At the PET-MAD-S 1.6 (machine-learned potential) level, WHfO$_{4}$ (Pc, monoclinic) shows an atomic volume of 10.9 A^3/atom.
At the GW (G₀W₀@PBE) level, griceite (LiF) (10 GPa) shows a calculated lowest direct band-gap energy E$_{dir}$ of 14.88 eV. In experiments on LiF (Fm-3m) at ambient pressure, the band gap is 13.6 eV (direct, at zone centre).
At the revPBE level, Hf3SnO8 (I-42m) shows an atomic volume of 11.7 A^3/atom.
According to GFN1-xTB (tight binding), gamma-CuBr (+1% [111] uniaxial strain) has a lowest optical phonon frequency at Γ (imaginary shown as negative) of 167.2 cm^-1.